* reconstructed OH-terminated a-InGaZnO₄ surface, recoil ejection of H from the surface, outermost H atom with 1 H-O bond to the surface, 6.049 eV recoil along the outward surface normal, 1.16 nm² cell, 0 K, single trajectory: r²SCAN molecular dynamics (remark: a learned potential made the glass) local magnetic moment in the atomic spheres of the H at 1.67 fs 0.00 μB, local magnetic moment in the atomic spheres of the H at 3.85 fs 0.00 μB, local magnetic moment in the atomic spheres of the H at 7.53 fs 0.31 μB, local magnetic moment in the atomic spheres of the H at 15.1 fs 0.38 μB
* hydrogen-terminated germanium (110) surface with one H on each topmost atom, recoil ejection of H from the surface, outermost H atom with 1 H-Ge bond to the surface, 3.397 eV recoil along the outward surface normal, 1.36 nm² cell, 0 K, single trajectory: r²SCAN molecular dynamics local magnetic moment in the atomic spheres of the H at 2.21 fs 0.00 μB, local magnetic moment in the atomic spheres of the H at 4.99 fs 0.00 μB, local magnetic moment in the atomic spheres of the H at 8.91 fs 0.31 μB, local magnetic moment in the atomic spheres of the H at 14.12 fs 0.35 μB
* clean Si(100)-p(2×2) buckled-dimer surface after addition of 1.7 HCl per nm², recoil ejection of H from the surface, 1.18 nm² slab at 0 K, H launched at 3.706 eV along the outward normal from 0.51 Å below the top atom, 1 bond to substrate Si, single run: r²SCAN molecular dynamics local magnetic moment in the atomic spheres of the H at 2.14 fs 0.00 μB, local magnetic moment in the atomic spheres of the H at 4.94 fs 0.00 μB, local magnetic moment in the atomic spheres of the H at 9.17 fs 0.32 μB, local magnetic moment in the atomic spheres of the H at 15.19 fs 0.36 μB